- triclinic CaGe2O5: HSE06 hybrid DFT computed smallest direct gap 4.639 eV